r²SCAN+rVV10 predicts that the P21/c monoclinic phase of Hf0.5Zr0.5O2 with Mg dopants at 3.12% of cation sites and charge-neutralizing O vacancies at 1.56% of sites (coherent with the (001) plane of the polar phase at -2% biaxial strain, in its own most stable orientation, one SQS supercell (Zr16Hf15MgO63)) has an effective coordination number of Mg of 5.8, a mean bond length of Mg of 2.099 Å, an effective coordination number of Hf of 6.6, a mean bond length of Hf of 2.106 Å, an effective coordination number of Zr of 6.6 and a mean bond length of Zr of 2.118 Å.

r²SCAN+rVV10 gives polar orthorhombic (Pca21) ZrO2 with Mg on 3.12% of the cation sites and compensating vacancies on 1.56% of the O sites ((001) film, ε_xx = ε_yy = +2%, single SQS cell (Zr31MgO63)) an effective coordination number of Mg of 5.1, a mean bond length of Mg of 2.088 Å, an effective coordination number of Zr of 6.5, a mean bond length of Zr of 2.152 Å, an effective coordination number of O of 3.3 and a mean bond length of O of 2.151 Å.